Simulation summary

## AlNbSe2Te2 (P-6m2)
DFT (LDA) results
remark: doubtful: it includes the strain energy of another functional's geometry
enthalpy of formation: -0.41 eV atom⁻¹

## CdZn3Te4 (P3m1), ε_biax = -1.2% in the (0001) plane
PBE0@PBE results
theoretical Eg: 2.51 eV

## Ba2LaNbO6 (C2/m), ε_biax = -1% in the (100) plane
DFT-PBE results
length of lattice vector a: 10.61 Å
unit-cell edge length b: 6.076 Å
c-axis length: 6.143 Å
ρ: 6.133 g/cm3
average distance from each atom to its closest neighbor: 2.188 Å
smallest first-neighbour distance of barium: 2.714 Å

## HfSi4C5 (R3m)
DFT-PBE results
volume per atom: 11.5 Å³ per atom

## delafossite ScCuO2 (R-3m), at 1.5 GPa
DFT-PBEsol results
relative volume change: -1.036 %

## In6P5As (P-4m2)
DFT-PBEsol results
hole effective mass (harmonic mean over directions): 0.080 m_0

## RhCo (P-6m2), -1% biaxial strain in the (0001) plane
DFT (LDA) results
remark: doubtful
volume per atom: 11.7 Å³ per atom

## Ga4P2AsSb (Cm)
DFT-r2SCAN results
remark: without LO-TO splitting
highest-frequency Γ mode without LO–TO splitting: 353 cm-1

## TaW2Mo2C5 (P3m1), [1-100]–[0001] shear strain: +4.5%
DFT-PBE results
near-Fermi-level density of states (DOS, window half-width ≈ 0.2 eV): 0.290 states/eV per atom
total energy per atom referenced to zero strain: 15.74 meV/atom
shearing stress (τ): 10.33 GPa

## CaCuOSe (Cmcm), on the lattice of CaCuOS
DFT-PBE results
average distance from each atom to its closest neighbor: 2.194 Å
mean distance between the selenium site and the 2 closest atoms: 2.291 Å

## TaNbTiN3 (P-62m)
PET-OMat-S (machine-learned potential) results
incompressibility: 265 GPa

## HfTi2N3 (C2/m), ε_biax = +1.5% in the (001) plane
DFT-PBE results
near-Fermi-level density of states (DOS, window half-width ≈ 0.4 eV): 0.410 states/eV per atom
total energy per atom referenced to zero strain: 7.367 meV/atom
half-trace of the in-plane stress tensor (compression negative): 7.422 GPa

## Zr3TiN4 (Imma)
DFT (LDA) results
remark: doubtful: it includes the strain energy of another functional's geometry
energy relative to the P4/mmm ordering: -0.318 meV/atom

## Hf3Nb3C4 (P3m1), pressure: 12 GPa
DFT-PBEsol results
near-Fermi-level density of states (DOS, window half-width ≈ 0.2 eV): 0.523 states/eV per atom

## Bi2SbTe3 (P-3m1), ε_biax = -1.6% in the (0001) plane
DFT (LDA) results
near-Fermi-level density of states (DOS, window half-width ≈ 0.2 eV): 0.718 states/eV per atom

## wurtzite AlP (P63mc)
WC results
lowest ω_opt(Γ) (< 0 if imaginary): 98.35 cm-1